Formula; Symmetry; System; Theory; Remark; Result
monoclinic Lu2PdO4; P2_1/c; -; G0W0 from r2SCAN (with r2SCAN's spin-orbit coupling added); -; "theoretical lowest direct G₀W₀ quasiparticle gap including SOC 3.42 eV; smallest vertical gap minus band gap by single-shot GW including spin-orbit effects 0.00 eV"
orthorhombic HgCd2Te2S; Cmc2_1; -; r2SCAN+rVV10; -; net spin moment 0.00 Bohr magnetons per atom
orthorhombic Ca3La3Ge4; Amm2; -; r²SCAN; 40% if the elements aren't told apart; Wulff area ratio A_{hkl}/A_total for the dominant form 22 %
orthorhombic Ti6GaSb(001) surface; Amm2; -; r²SCAN; -; surface formation energy 1.54 J/m2
CuSiSbTe; R3m; -; r2SCAN+rVV10; -; "mass per unit volume 5.48 g/cc; E_compound − E_competing phases 105 meV atom⁻¹; E_coh 3.54 eV per atom; density of states at the Fermi level 0.13 per eV per atom"
AuAl16Ti7O40; Fmm2; -; r²SCAN; -; "modulus of rigidity 101 GPa; Young's modulus 259 GPa"
monoclinic Ga5As3Te3; Pc; -; HSE06; -; theoretical E_g 0.59 eV
cubic CdSc2Se4(100) surface; Fd-3m; -; r2SCAN+rVV10; may be polar; surface formation energy 0.77 J/m2
monoclinic Cu2CdSiTe3S; Cm; -; derived from HSE06, and from the study of doping limits (r2SCAN+rVV10, against HSE06's band edges); -; width of the Fermi-level window between the doping limits 0.70 eV
tetragonal LiInSnSe4; I-4; -; r2SCAN+rVV10; -; "mass per unit volume 4.73 g/cc; E_compound − E_competing phases 29 meV atom⁻¹; E_coh 3.38 eV per atom"
tetragonal CaMn2P2(001) surface; I4/mmm; -; r²SCAN; -; ionization potential 2.05 eV
trigonal Ge2As2Se5; P-3m1; substitutional Sb on the Se site; the study of a defect (r2SCAN+rVV10, against HSE06's band edges); -; ΔE_f of the defect at midgap under optimal growth conditions for its formation -0.10 eV